r²SCAN+U gives BaV6O11 in Cmcm a net moment of 0.6 μB/atom. r²SCAN+U predicts that Li3Fe4CrO8 in C2/m has a net moment of 0.4 μB/atom.